Computed values

Within PBEsol, the band of the Si-O stretch of OH bonded to Si (mixed with the motion of the slab's own bonds; 3 modes per cell) at the reacting site after the step Mo(CO)6 → Mo(CO)5* + CO on hydroxylated (101) face of α-cristobalite SiO2 with 4.9 OH nm⁻² present as single silanols (1.6 nm² cell) (remark: not checked against measurements; the product may have lower forms) is found to have an infrared intensity (per cell, field normal to the surface) of 150 km/mol.

The band of the bend of SiH bonded to three Si (the higher in wavenumber of 2 such; 2 modes per cell) at the reacting site after the step Ge2H6(g) → GeH3* + GeH3* (at two bonded surface atoms (bare Si and bare Ge)) on H/Si(110) (H-capped everywhere but the reacting site) (1.3 nm² cell) was studied in PBEsol (remark: not checked against measurements; the product may have lower forms), where its infrared intensity (per cell, field normal to the surface) equals 0.0 km/mol.

Within PBEsol, the band of the bend of OH bonded to two Hf (the higher in wavenumber of 2 such; 3 modes per cell) at the reacting site before the step O-H* + TiCl4 → O-TiCl3* + HCl on hydroxylated m-HfO2(-111) with 2.3 terminal and 2.3 bridging OH groups per nm² (1.3 nm² cell) (remark: not checked against measurements; rough, from few k-points) is found to have an infrared intensity (per cell, summed over both in-plane directions) of 310 km/mol.

The band of the C-H stretch of CH3 bonded to N (the higher in wavenumber of 2 such; 2 modes per cell) at the reacting site before the step SiMe3* → SiMe2* + Me* (earlier: SiMe3(NMe2) dissociates at its bond to NMe2) on clean Ru(0001) surface (1.0 nm² cell) was studied in r²SCAN+rVV10 (remark: not checked against measurements), where its infrared intensity (per cell, field normal to the surface) equals 42 km/mol.

The band of the symmetric Si-N stretch of N bonded to Hf and two Si (mixed with the Si-N stretch of NH bonded to Hf and Si; one mode per cell) at the reacting site after the step N-H* + N-Hf(NH2)3* → (N)2Hf(NH2)2* + NH3 (earlier: HfCl4 binds at N-H and loses Cl as HCl, then NH3 replaces the grafted group's Cl with NH2, releasing HCl (three times)) on β-Si3N4(0001) (NH2: 6.0 nm⁻², NH: 6.0 nm⁻²) (1.5 nm² cell) was studied in rev-vdW-DF2 (remark: not checked against measurements; the product may have lower forms), where its infrared intensity (per cell, field normal to the surface) equals 3.8 km/mol.

The band of the bend of OH bonded to Ga and In (the 4th highest in wavenumber of 5 such; one mode per cell) at the reacting site after the step O-SiH2(NEt2)* + H2O → O-SiH2(OH)* + HNEt2 (earlier: SiH2(NEt2)2 binds at O-H and loses NEt2 as HNEt2) on amorphous InGaZnO4 with a surface OH density of 6.9 nm⁻² (1.2 nm² cell) was studied in rev-vdW-DF2 (remark: not checked against measurements; one small patch, and a learned potential made the glass; the product may have lower forms), where its infrared intensity (per cell, field normal to the surface) equals 6.9 km/mol.

The band of the C-H stretch of CH bonded to two C (5 modes per cell) at the reacting site after the step O-H* + SiPh(OMe)3 → O-SiPh(OMe)2* + MeOH on hydroxylated (0001) surface of α-Al2O3 at a bridging OH coverage of 15.3 nm⁻² (1.4 nm² cell) was studied in r²SCAN+rVV10 (remark: not checked against measurements; the product may have lower forms), where its infrared intensity (per cell, field normal to the surface) equals 3.6 km/mol.

Within r²SCAN+rVV10, the band of the bend of GeH bonded to three Ge (10 modes per cell) at the reacting site before the step Ge-H* + MoO2Cl2 → Ge-MoO2Cl* + HCl on Ge(111):H with one H on every atop site (1.2 nm² cell) (remark: not checked against measurements) is found to have an infrared intensity (per cell, field normal to the surface) of 0.0 km/mol.

Within PBEsol, the band of the C-C stretch of CH bonded to two C and Ir (mixed with the bend of CH bonded to two C and Ir; the higher in wavenumber of 2 such; one mode per cell) at the reacting site after the step RuCp2 → Ru(C5H5)* + C5H5* on Ir(111) with fcc-site O at one-quarter-monolayer coverage in a (2×2) arrangement (1.0 nm² cell) (remark: not checked against measurements; the product may have lower forms) is found to have an infrared intensity (per cell, field normal to the surface) of 0.0 km/mol.

Within r²SCAN+rVV10, the band of the C-H stretch of CH3 bonded to Ga and Mo (the higher in wavenumber of 2 such; one mode per cell) at the reacting site after the step GaMe3 → GaMe2* + Me* on bare Mo(110) (1.1 nm² cell) (remark: not checked against measurements; the product may have lower forms) is found to have an infrared intensity (per cell, field normal to the surface) of 4.5 km/mol.

The band of the bend of OH bonded to three La (the highest in wavenumber of 3 such; one mode per cell) at the reacting site before the step O-HfCl3* + H2O → O-HfCl2(OH)* + HCl (earlier: HfCl4 binds at O-H and loses Cl as HCl) on hydroxylated h-La2O3(0001) (10.0 OH nm⁻²) (1.2 nm² cell) was studied in rev-vdW-DF2 (remark: not checked against measurements; one of several forms of this termination), where its infrared intensity (per cell, field normal to the surface) equals 0.2 km/mol.